Simulation summary

## Ba4Au5Ge3 (space group Cm)
DFT-r2SCAN results
ΔE_f: -0.74 eV atom⁻¹